crystal; system; functional; remark; deformation energy of the substrate [eV]; adsorbate contribution to the deformation energy [eV]; E_int between the deformed adsorbate and surface [eV]; nonlocal correlation contribution to the adsorption energy (dispersion) [eV]
Ti(NMe2)4 adsorbed on Ge(100)-(2×1), with one OH and one H on each dimer, and every OH on the same side of the row; non-dissociative adsorption, θ = 0.78 nm⁻²; r2SCAN+rVV10; at best metastable, as a reacted form is lower in r2SCAN+rVV10; 1.80; 1.19; -4.00; -0.79
acetic acid adsorbed on bare amorphous HfO2; coverage 0.84 per nm², intact; r2SCAN+rVV10; "one small patch, and a learned potential made the glass; at best metastable, as a reacted form is lower in r2SCAN+rVV10"; 0.35; 0.21; -2.55; -0.41